{"formula": "(101) surface of α-cristobalite SiO₂ with 4.9 Q³ silanols per nm²", "case": "reaction O-Si(SiCl3)Cl2* + H2 → O-SiH(SiCl3)Cl* + HCl (co-reactant's ligand exchange; following O-H* + Si2Cl6 → O-Si(SiCl3)Cl2* + HCl; the grafted Si is bonded to one O of the surface; SiCl3 = trichlorosilyl), 1.63 nm² supercell", "xc": "HSE06-D3(BJ)//r2SCAN+rVV10 with a ωB97M-V cluster correction", "remark": "r2SCAN+rVV10 missed its lab check on barriers", "energy barrier relative to the adsorbed reactants [eV]": 2.14, "TS energy relative to isolated reactants [eV]": 2.06, "reverse barrier from the adsorbed products [eV]": 1.36, "overall energy barrier including desorption (largest rise from any state to a subsequent one) [eV]": 2.14}